DFT results

Task: estimate the r2SCAN result for Ca₃SnTe₄ (space group #123).
Answer: shear modulus 26 GPa and Young's modulus 64 GPa

Task: estimate the r2SCAN+rVV10 result for AgInSiSe4 (space group I-4).
Answer: shear modulus 19 GPa and Young's modulus 49 GPa

Task: estimate the r2SCAN result for TaWSi (space group Pnma).
Answer: shear modulus 112 GPa and Young's modulus 292 GPa

Q: What does r2SCAN+U+rVV10 give for Mn₂As₃O₆Cl (space group #13)?
A: The shear modulus is 15 GPa and the Young's modulus is 39 GPa.

Q: What does PBEsol give for YSiO (space group #129)?
A: The shear modulus is 49 GPa and the Young's modulus is 126 GPa.

Q: What does r2SCAN give for AlHf₆N₃ (space group #11)?
A: The shear modulus is 94 GPa and the Young's modulus is 237 GPa.

Q: What does r2SCAN+rVV10 give for SbAsSe₃ (space group #62)?
A: The shear modulus is 17 GPa and the Young's modulus is 43 GPa.

Task: estimate the r2SCAN result for Ta₄GaC₃ (space group #194).
Answer: shear modulus 158 GPa and Young's modulus 392 GPa

Q: What does r2SCAN give for Sr₂₃CoNb₄O₃₂ (space group #8)?
A: The shear modulus is 51 GPa and the Young's modulus is 128 GPa.

Q: What does r2SCAN+rVV10 give for SrZnGe2 (space group Cmcm)?
A: The shear modulus is 32 GPa and the Young's modulus is 81 GPa.

Task: estimate the PBEsol result for Co2AlSi2 (space group P-3m1).
Answer: shear modulus 107 GPa and Young's modulus 270 GPa

Q: What does r2SCAN give for Fe3Pt4Ga (space group Pmmm)?
A: The shear modulus is 73 GPa and the Young's modulus is 197 GPa.

Q: What does PBEsol give for Zr₂GeTe (space group #194)?
A: The shear modulus is 57 GPa and the Young's modulus is 147 GPa.

Q: What does r2SCAN+rVV10 give for La₅PSe₄ (space group #139)?
A: The shear modulus is 39 GPa and the Young's modulus is 100 GPa.

Task: estimate the r2SCAN result for BaGe₇N₁₀ (space group #7).
Answer: shear modulus 72 GPa and Young's modulus 182 GPa

Task: estimate the r2SCAN result for K2NiF4-type Ca₂SiO₄.
Answer: shear modulus 112 GPa and Young's modulus 276 GPa
When Ca2SiO4 (phase not stated) is measured, the Young's modulus is 140 GPa.

Task: estimate the PBEsol result for CaPdIn₅ (space group #123).
Answer: shear modulus 27 GPa and Young's modulus 71 GPa

Q: What does r2SCAN give for Sc₂VIr₅B₂ (space group #127)?
A: The shear modulus is 121 GPa and the Young's modulus is 314 GPa.

Q: What does PBEsol give for MoCrC (space group P21/c)?
A: The shear modulus is 148 GPa and the Young's modulus is 382 GPa.

Task: estimate the r2SCAN result for wurtzite-stannite Cu₂HgSiSe₄.
Answer: shear modulus 26 GPa and Young's modulus 68 GPa

Task: estimate the r2SCAN result for Co₃Sn₅Ge (space group #12).
Answer: shear modulus 47 GPa and Young's modulus 120 GPa

Task: estimate the r2SCAN+U result for Sn3WO6 (space group C2/c).
Answer: shear modulus 17 GPa and Young's modulus 43 GPa

Q: What does r2SCAN give for B2 NiBe?
A: The shear modulus is 70 GPa and the Young's modulus is 188 GPa.
In experiments on NiBe (Pm-3m), the Young's modulus is 186 GPa (B2).

Task: estimate the r2SCAN result for Ag2CdSnS4 (space group I-42m).
Answer: shear modulus 14 GPa and Young's modulus 40 GPa